Simulation summary

rMS-RPBEl predicts that cubic Ti3ZrO in Pm-3m has a near-Fermi-level density of states (DOS, window half-width ≈ 0.2 eV) of 0.739 states/eV per atom. SCAN predicts that tetragonal BaAl4 in I4/mmm (biaxial ε∥ = -0.75%, (001) plane) has a near-Fermi-level density of states (DOS, window half-width ≈ 0.2 eV) of 0.243 states/eV per atom, a strain energy per atom of 0.956 meV per atom and a mean in-plane stress (negative in compression) of -0.816 GPa. hybrid DFT (HSE06) predicts that tetragonal ordered Pd2Ge0.5Si0.5 in P4/mmm has a near-Fermi-level density of states (DOS, window half-width ≈ 0.2 eV) of 0.244 states/eV per atom. r2SCAN+D3(BJ) predicts that C2CuN2Se2 in C2/m has a near-Fermi-level density of states (DOS, window half-width ≈ 0.2 eV) of 0.216 states/eV per atom, a DOS spin polarization near EF of -17.19 % and a largest on-site spin moment of 0.252 μB. vdW-DF-cx gives cubic YRh3B in Pm-3m (with the lattice vectors of ScRh3B) a near-Fermi-level density of states (DOS, window half-width ≈ 0.2 eV) of 0.648 states/eV per atom. hybrid DFT (HSE06) gives Co3Ni3Ru2 in Pmmm a near-Fermi-level density of states (DOS, window half-width ≈ 0.2 eV) of 0.292 states/eV per atom, a DOS spin polarization near EF of -30.11 % and a largest on-site spin moment of 2.226 μB. DFT (r2SCAN) gives Ta9Cu in Cmmm (at 3 GPa) a near-Fermi-level density of states (DOS, window half-width ≈ 0.2 eV) of 1.173 states/eV per atom. DFT-PBEsol predicts that tetragonal K2BaPtO4 in I-4m2 (biaxial ε∥ = +1%, (001) plane) has a near-Fermi-level density of states (DOS, window half-width ≈ 0.2 eV) of 1.394 states/eV per atom, a strain energy per atom of 1.866 meV per atom and a mean in-plane stress (negative in compression) of 1.768 GPa. DFT (r2SCAN) predicts that tetragonal Pd2Ge in P4/nmm has a near-Fermi-level density of states (DOS, window half-width ≈ 0.2 eV) of 0.172 states/eV per atom. DFT-PBEsol predicts that MgLa2CoO6 in R-3 has a near-Fermi-level density of states (DOS, window half-width ≈ 0.2 eV) of 0.554 states/eV per atom, a DOS spin polarization near EF of -99.92 % and a largest on-site spin moment of 0.732 μB. HSEsol gives TaCo in P4/nmm a near-Fermi-level density of states (DOS, window half-width ≈ 0.2 eV) of 0.432 states/eV per atom, a DOS spin polarization near EF of -32.88 % and a largest on-site spin moment of 1.821 μB. SOGGA gives VPd5 in Cmmm (-2.4% biaxial strain in the (100) plane) a near-Fermi-level density of states (DOS, window half-width ≈ 0.2 eV) of 0.981 states/eV per atom, a DOS spin polarization near EF of 8.78 %, a largest on-site spin moment of 0.179 μB, a strain energy per atom of 13.55 meV per atom and a mean in-plane stress (negative in compression) of -6.827 GPa.